First-principles data

With the study of doping limits (r2SCAN, against HSE06's band edges), we obtain for AgMg2GaTe4 (I-42m) an EC − EF at the n-type doping limit of 0.70 eV and an E_pin(p-type) − E_VBM of 0.44 eV.